Calculations on TiNbWAl in P4mm with HISS+SOC yield a computed VBM–CBM gap of 0.00 eV.
Calculations on SrYSi4 in I-4m2 with RPA@r2SCAN yield a heat of formation of -0.43 eV per atom.
With GFN1-xTB (tight binding), we obtain for ordered Sn₀.₅Si₀.₁₂₅Ge₀.₃₇₅ in Cm (-0.5% uniaxial strain along [001]) (remark: without LO-TO splitting) an ω_max(Γ) of 369 1/cm.
Calculations on ZnReO3 in R-3 with HSE06 yield an electron effective mass m* of 1.28 mₑ.
Calculations on cristobalite-type aluminium phosphate in I4̄ with r2SCAN (remark: without LO-TO splitting) yield an ω_max(Γ) of 1124 1/cm.
With r2SCAN, we obtain for AgIn2PSe2 in I-4m2 a harmonic mean of the directional hole effective masses of 0.143 mₑ.
With r2SCAN+D3(BJ), we obtain for AgAuSrSnCl₆ in R3 an electron effective mass m* of 0.82 mₑ.
With MACE-MPA-0 (machine-learned potential), we obtain for intermetallic AlSc₄Zr in P4/mmm a second-order elastic constant C44 of 51.96 GPa, a VRH Poisson's ratio of 0.250, a polycrystalline longitudinal sound velocity of 5.388 km s⁻¹, a transverse acoustic velocity vT in polycrystalline form of 3.112 km s⁻¹ and a Debye temperature from elastic wave velocities of 363.0 K.